Calculated properties

hexagonal BaNiZnH₆ (P6̄m2, #187) | DFT-LDA | density of states within about 0.2 eV of the Fermi level 0.104 states/eV per atom
orthorhombic VNb₂C₂ (Immm, #71) | MACE-MPA-0 (machine-learned potential) | lowest optical phonon at the zone centre (negative if imaginary) 178.7 cm⁻¹
monoclinic LiSn₂I₅ (C2, #5), [100] axis strained uniaxially by +1% | HSE12s+SOC | calculated band gap 1.5 eV
triclinic As₂OSeS (P1, #1), -2.4% (010) biaxial strain, out-of-plane dimension fixed | rVV10 | calculated smallest direct gap 0.538 eV
rhombohedral RbBrF₂ (R3̄m, #166) | r²SCAN-L | volume 27 Å³ per atom
rhombohedral KGeAs (R3m, #160) | r²SCAN50 | calculated smallest direct gap 3.013 eV
orthorhombic ordered Hf₃Sc₀.₅In₀.₅N (Amm2, #38) | DFT (r2SCAN) | volume 18 Å³ per atom
trigonal ordered Cd₀.₂₅Hg₀.₂₅Zn₀.₅Se (P3m1, #156), shear strain of +2.25% between the [112̄0] and [11̄00] directions | DFT (r2SCAN) | energy relative to the unstrained cell 0.744 meV/atom | shear stress 0.410 GPa